Ca3 Cu2 Ge6 Pd4 Sr1 (space group Cm) / HSE / computed band-gap energy: 0.00 eV
AgOF, (010) film, about 10 Å thick (on the ordered crystal's own axes), with Au for the outermost Ag / MGGAC / EA: 5.90 eV
alpha-SnO (space group P4/nmm), Ti substituting for Sn, 1 in 16 / r²SCAN+rVV10 / lattice parameter along the a axis: 3.775 Å / unit-cell edge length c: 4.652 Å / average distance from the impurity site to the 4 nearest atoms: 1.954 Å / per-atom volume change ΔV/V_0: -3.218 %
Nb2 Si6 W1 (space group C222), Al-on-Si substitution (AlSi) (next to 2 Nb, 9 Si and 3 W), dopant: Al, 4.17% / r²SCAN / electronic density of states near the Fermi level (within about 0.4 eV): 0.294 states/eV per atom
lenaite (AgFeS2), neutral S monovacancy (VS), relative to the pure elements, supercell of 40 atoms / r²SCAN-L (remark: doubtful: it includes the strain energy of another functional's geometry) / energy of formation: 2.58 eV
Co1 Hf2 N2 (space group I4/mmm) / r²SCAN / computed band-gap energy: 0.00 eV
IrGe2 (space group C2/m), neutral Ge vacancy (site 2 of 3), 36-atom cell, Ge-rich / rev-vdW-DF2 (remark: doubtful: it includes the strain energy of another functional's geometry) / energy of formation: 1.85 eV
C1 Fe1 Mg1 Ni2 (space group P4/mmm) / SevenNet-l3i5 (machine-learned potential) / mean atomic volume: 11.4 Å³/atom